Formula; Symmetry; Case; Method; Remark; Result; experimental value
Ni; I4/mmm; with +1.5% equibiaxial strain applied parallel to (001); DFT-PBE; -; "unit-cell edge length a 2.525 Å; length of lattice vector c 3.453 Å"; -
BaSO₃; Pnma; -; optB88-vdW; -; direction-averaged hole mass mh (harmonic mean) 3.362 m_e; -
Ta₂V₂CN₃; Fmm2; -; MACE-MPA-0 (machine-learned potential); -; B0 293 GPa; -
zinc-blende NbN; -; -; PET-OMat-S (machine-learned potential); -; ΔEf -0.71 eV/atom; NbN (phase not stated): formation enthalpy -56.2 kcal/mol (298 K)
WRuO₄; P-42₁m; (001) face, t_film = 11.3 Å; DFT-PBEsol; -; "nearest-neighbor distance averaged over all atoms 1.881 Å; slab thickness d between the centres of the outermost atoms 10.44 Å; minimum distance between any two atoms 1.819 Å"; -
HfTe2; P-3m1; -; DFT (LDA); -; average DOS within approximately ±0.4 eV of the Fermi level 0.289 states/eV per atom; -
ZrTiS4; P-3m1; neutral Zr interstitial, under +1% of biaxial strain in the (0001) plane, 24-atom cell; DFT (LDA); doubtful; "net μ_spin per cell 0.000 μB; largest atomic spin magnetic moment 0.000 μB"; -
CoCuGeSi; Pmn2₁; -; DFT (LDA); doubtful: it includes the strain energy of another functional's geometry; ΔEf -0.22 eV/atom; -
TiCoNi₂Al₂; Amm2; (010) face, t_film = 8.1 Å; DFT-r2SCAN; -; work function 4.60 eV; -
ZrNiSi₂; Pmn2₁; -; DFT-PBE; -; "unit-cell edge length a 3.877 Å; length of lattice vector b 5.718 Å; length of lattice vector c 5.229 Å; density 5.905 g/cm^3; nearest-neighbor distance averaged over all atoms 2.465 Å; minimum distance between any two atoms 2.365 Å"; -
Sc₃Ga₂N₅; C2/m; -; DFT-r2SCAN; -; average ε∞ 8.620; -
B2 NiAl; Pm-3m; (110) surface, 12.3 Å film; DFT-PBE; -; "nearest-neighbor distance averaged over all atoms 2.472 Å; slab thickness d between the centres of the outermost atoms 10.39 Å; minimum distance between any two atoms 2.416 Å"; -